Calculated properties

Q: What does hybrid DFT (HSE06) give for a substitutional Al impurity at the Ga site in Sr4GaSi3 (Pmm2) (1 in 4)?
A: The substitutional energy is 0.4 eV.

Q: What does DFT (LDA) give for the (100) surface of RhSn4 (P4/nbm) (12.6 Å film) (remark: doubtful: it includes the strain energy of another functional's geometry)?
A: The surface energy σ is 1.2 J/m².

Task: estimate the DFT-PBEsol result for Ta2Ir5RuSi4 (I4/mmm).
Answer: calculated bandgap energy 0.0 eV

Q: What does PBEsol+U give for F substituting for O (site 2 of 4) in CaMnGe2O7 (C2) (1 in 21)?
A: The net spin magnetization integrated over the cell is 10 Bohr magnetons and the largest on-site spin moment is 3.849 Bohr magnetons.